DFT results

Te3I (R-3m) by rev-vdW-DF2 -> enthalpy of formation 0.05 eV/atom
F on a threefold site next to Ge and La in ZrO2 at a relative chemical potential Δμ(O) of −3.1 eV by HSE (remark: Fermi level 2 eV below the conduction edge) -> energy of formation 1.24 eV
ScMg3 (Amm2), interstitial H atom by r²SCAN -> binding energy of a single interstitial H atom 1.00 eV, excess volume of the cell with one added H atom over the pristine cell 2.6 Å3, change in total magnetic moment of the cell on adding one H atom 0.53 μB
Ru2Ir2B (P63/mmc), (0001) surface by RPBE -> DFT (RPBE) adsorption energy for N* 0.22 eV, DFT (RPBE) adsorption energy for O* 0.97 eV, DFT-RPBE ΔΔE_ads(N − O) -0.75 eV